Computed values

r2SCAN+rVV10 run on clean Ru(0001), tetrakis(dimethylamido)hafnium adsorbed on a full inhibitor layer of butylsilane (bound by SiH3(nBu) → SiC4H10* + H2; 6.3 per nm²), 1.57 nm² cell (remark: not checked against measurements; the reference layer relaxed to a lower form) finished: adsorption energy for molecular (undissociated) adsorption, negative if favorable = -0.67 eV
optB88-vdW//r2SCAN+rVV10 run on pristine TiN(100), TiI4 adsorbed on a full inhibitor layer of butanethiol (bound by BuSH → C4H9S* + ½ H2; 5.6 per nm²), 1.78 nm² cell (remark: not checked against measurements; its electronic state is in doubt; the reference layer relaxed to a lower form) finished: adsorption energy for molecular (undissociated) adsorption, negative if favorable = -0.58 eV
optB88-vdW//r2SCAN+rVV10 run on H-terminated Ge(100)-(2×1), one H per surface dimer atom, MoCl5 adsorbed, 1.28 nm² cell (remark: not checked against measurements; an electron probably moves on adsorption) finished: adsorption energy for molecular (undissociated) adsorption, negative if favorable = -1.07 eV
rev-vdW-DF2//r2SCAN+rVV10 run on a-HfO2 with a surface OH coverage of 6.7 per nm², Hf(NO3)4 adsorbed on a full inhibitor layer of aniline (bound by aniline + OH* → C6H6N* + H2O; 4.2 per nm²), less one molecule per cell,, 1.19 nm² cell (remark: not checked against measurements; one patch of a glass that a learned potential made) finished: adsorption energy for molecular (undissociated) adsorption, negative if favorable = -0.62 eV
HSE06-D3(BJ)//r2SCAN+rVV10 run on wurtzite CoO(0001) with 5.7 bridging OH per nm² (a model of cobalt's native oxide), tricarbonyl(trimethylenemethane)ruthenium adsorbed on a full inhibitor layer of butanethiol (bound by BuSH + OH* → C4H9S* + H2O; 5.7 per nm²), less one molecule per cell,, 1.40 nm² cell (remark: not checked against measurements) finished: adsorption energy for molecular (undissociated) adsorption, negative if favorable = -0.46 eV
RPBE//r2SCAN+rVV10 run on bare W(110), MoO2Br2 adsorbed, 1.13 nm² cell (remark: not checked against measurements; a lower, reacted state exists) finished: adsorption energy for molecular (undissociated) adsorption, negative if favorable = -3.12 eV
rev-vdW-DF2//r2SCAN+rVV10 run on disordered RuO2 layer on Ru(0001), with 3.8 OH per nm² (a model of ruthenium's native oxide), H2 adsorbed on a full inhibitor layer of acetylacetone (enol) (bound by Hacac + OH* → C5H7O2* + H2O; 2.5 per nm²), 1.57 nm² cell (remark: r2SCAN+rVV10 missed its lab check on layers' densities and losses; its electronic state is in doubt; one patch of a glass that a learned potential made) finished: adsorption energy for molecular (undissociated) adsorption, negative if favorable = -0.10 eV
rev-vdW-DF2//r2SCAN+rVV10 run on clean distorted cubic-phase TaN(100), HfCl4 adsorbed on a full inhibitor layer of 3-hexyne (bound by hexyne → C6H9* + ½ H2; 3.2 per nm²), 1.54 nm² cell (remark: not checked against measurements; its electronic state is in doubt; the ideal slab's distortion is peculiar to this cell) finished: adsorption energy for molecular (undissociated) adsorption, negative if favorable = -0.42 eV
rev-vdW-DF2//r2SCAN+rVV10 run on Si(100)-(2×1) surface with one OH and one H per dimer and all OH groups aligned on one side of the row, tricarbonyl(trimethylenemethane)ruthenium adsorbed on a full inhibitor layer of (dimethylamino)trimethylsilane (bound by SiMe3(NMe2) + H* → SiC3H9* + C2H7N; 3.4 per nm²), 1.18 nm² cell (remark: not checked against measurements) finished: adsorption energy for molecular (undissociated) adsorption, negative if favorable = -0.34 eV
HSE06-D3(BJ)//r2SCAN+rVV10 run on amorphous Al2O3 surface with 7.2 F atoms per nm², HfCl4 adsorbed on a full inhibitor layer of aniline (bound by aniline → aniline*; 0.9 per nm²), 1.11 nm² cell (remark: not checked against measurements; one patch of a glass that a learned potential made; the slab has a lower form) finished: adsorption energy for molecular (undissociated) adsorption, negative if favorable = -1.47 eV
rev-vdW-DF2//r2SCAN+rVV10 run on clean Mo(110), H2 adsorbed on a full inhibitor layer of trimethoxy(phenyl)silane (bound by SiPh(OMe)3 → SiC9H13O3* + ½ H2; 1.3 per nm²), 1.54 nm² cell (remark: r2SCAN+rVV10 missed its lab check on layers' densities and losses) finished: adsorption energy for molecular (undissociated) adsorption, negative if favorable = -0.27 eV
rev-vdW-DF2//r2SCAN+rVV10 run on α-cristobalite SiO2(101) with 4.9 single silanols per nm², (cyclopentadienyl)tris(dimethylamido)hafnium adsorbed, 1.63 nm² cell (remark: not checked against measurements) finished: adsorption energy for molecular (undissociated) adsorption, negative if favorable = -1.00 eV
HSE06-D3(BJ)//r2SCAN+rVV10 run on amorphous MoO3 with 4.1 OH per nm² (a model of molybdenum's native oxide), tricarbonyl(trimethylenemethane)ruthenium adsorbed on a full inhibitor layer of aniline (bound by aniline + OH* → C6H6N* + H2O; 2.7 per nm²), 1.46 nm² cell (remark: not checked against measurements; one patch of a glass that a learned potential made) finished: adsorption energy for molecular (undissociated) adsorption, negative if favorable = -0.86 eV
optB88-vdW//r2SCAN+rVV10 run on clean Co(0001), HfCl4 adsorbed on a full inhibitor layer of butylphosphonic acid (bound by BuPO3H2 → PC4H10O3* + ½ H2; 5.4 per nm²), 1.47 nm² cell (remark: not checked against measurements) finished: adsorption energy for molecular (undissociated) adsorption, negative if favorable = -0.46 eV
rev-vdW-DF2//r2SCAN+rVV10 run on Si0.5Ge0.5(100) terminated with OH on the Si atom and H on the Ge atom of every dimer, on alternate sides of the row, MoCl5 adsorbed, 1.22 nm² cell (remark: not checked against measurements; one random arrangement of the alloy) finished: adsorption energy for molecular (undissociated) adsorption, negative if favorable = -1.45 eV
RPBE//r2SCAN+rVV10 run on clean Cu(111), H2O adsorbed on a full inhibitor layer of 1,3-dimethylimidazol-2-ylidene (bound by IMe → C5H7N2* + ½ H2; 3.4 per nm²), 1.48 nm² cell (remark: r2SCAN+rVV10 missed its lab check on layers' densities and losses) finished: adsorption energy for molecular (undissociated) adsorption, negative if favorable = -0.03 eV
r2SCAN+rVV10 run on amorphous Si3N4 with 4.3×10¹⁴ cm⁻² NH2 and 4.3×10¹⁴ cm⁻² NH, bis(cyclopentadienyl)dihydridomolybdenum adsorbed on a full inhibitor layer of acetic acid (bound by AcOH + NH2* → C2H3O2* + NH3; 4.3 per nm²), less one molecule per cell,, 1.16 nm² cell (remark: not checked against measurements; one patch of a glass that a learned potential made; the slab has a lower form) finished: adsorption energy for molecular (undissociated) adsorption, negative if favorable = -0.87 eV
rev-vdW-DF2//r2SCAN+rVV10 run on Cu2O(100) with 5.6 bridging OH per nm² (a model of copper's native oxide), carrying the product of O-H* + Ru(dmpd)2 → O-Ru(dmpd)* + Hdmpd, H2 adsorbed, 1.43 nm² cell (remark: not checked against measurements; a bond of the adsorbed molecule is much longer than in the gas; the precursor's own reaction is doubtful; the reference surface relaxed to a lower form) finished: adsorption energy for molecular (undissociated) adsorption, negative if favorable = -0.09 eV
RPBE//r2SCAN+rVV10 run on bare NiAl(110), bis(ethylcyclopentadienyl)ruthenium adsorbed, 0.92 nm² cell (remark: not checked against measurements; crowded by its periodic images) finished: adsorption energy for molecular (undissociated) adsorption, negative if favorable = 0.38 eV
rev-vdW-DF2//r2SCAN+rVV10 run on clean Rh(111), MoCl5 adsorbed on a full inhibitor layer of butanethiol (bound by BuSH → C4H9S* + ½ H2; 7.0 per nm²), 0.99 nm² cell (remark: not checked against measurements; its electronic state is in doubt; r2SCAN+rVV10's magnetism here may be an artefact; the adsorbed precursor is ionized, so this holds only at about one per cell) finished: adsorption energy for molecular (undissociated) adsorption, negative if favorable = -0.90 eV
RPBE//r2SCAN+rVV10 run on clean Pt(111), H2 adsorbed on a full inhibitor layer of trimethoxy(propyl)silane (bound by Si(nPr)(OMe)3 → SiC6H15O3* + ½ H2; 1.8 per nm²), 1.67 nm² cell (remark: r2SCAN+rVV10 missed its lab check on layers' densities and losses) finished: adsorption energy for molecular (undissociated) adsorption, negative if favorable = 0.42 eV